{"formula": "gaseous NbF3Cl2⁻", "case": "doublet, anion of: dichlorotrifluoroniobium", "xc": "ωB97X-D3(BJ)", "F-Nb-F bond angle (min.) [°]": 106, "largest angle subtended at Nb by two F atoms [°]": 127}